DFT results

Sc₃Si (space group #62) by DFT-PBEsol -> density of electronic states g(E) within roughly 0.4 eV on either side of the Fermi level 1.268 states/eV per atom
Co₅Pd₂Ni (space group #160), Al_Co center (site 2 of 5), 20% Al by DFT-PBEsol -> unit cell dimension a 2.617 Å, unit-cell parameter c 48.63 Å, doped-site bond distance d_avg, averaged over the 12 nearest neighbours 2.572 Å, relative change in volume per atom 3.263 %
CdSn3At8 (space group Pm) by DFT-HSE06 (remark: doubtful: it includes the strain energy of another functional's geometry) -> formation enthalpy -0.80 eV atom⁻¹
theta-CuGa₂, (001) slab, 17.3 Å film by DFT-PBEsol -> work function 4.75 eV
Mn₂FeAl₃ (space group #123) by DFT-PBEsol -> transverse elastic wave velocity in the polycrystal 4.153 km/s, elastic-constant Debye temperature TD 597.6 K
BaRh2Zn (space group R-3m), (10-10) surface, 7.7 Å film by DFT-PBEsol -> γ_surf 1.35 J/m²
V₆MnIn (space group #200), neutral In_Mn center, 32-atom cell, from the pure elements by DFT-PBEsol -> defect formation energy 0.59 eV
V₂Pd₃ (space group #139), Pt_Pd center (next to 4 Pd and 8 V), 1 in 15 by DFT-r2SCAN -> energy of substitution -0.91 eV
YTi₂Co₂ (space group #139) by DFT-r2SCAN -> density of electronic states g(E) within roughly 0.4 eV on either side of the Fermi level 0.785 states/eV per atom
BaAg₂Bi₂ (space group #67) by mBEEF -> density of electronic states g(E) within roughly 0.4 eV on either side of the Fermi level 0.296 states/eV per atom
Pt₇Cu (space group #225) by LDA+SOC -> density of electronic states g(E) within roughly 0.4 eV on either side of the Fermi level 1.067 states/eV per atom
Ru₂Co₂NiSi₁₀, (110)-oriented slab, about 9 Å thick (on the ordered crystal's own axes), with W for the outermost Co by DFT-PBEsol -> work function 4.27 eV